ZnMgO2 (R3m, No. 160), substitutional P on the O site (P_O) (next to 3 Mg and 1 Zn), biaxial ε_∥ = +3% in (0001) ({111} in cubic indices), 1/14 substitution
functional: DFT-PBEsol
net spin moment of the cell: 1 μB
largest spin moment on one atom: 0.620 μB

1T-hafnium(IV) sulfide, 2D sheet, 2L
functional: HSE06@PBE
calculated band gap: 2.1 eV
measured: bulk HfS2 (P-3m1): band gap 1.9 eV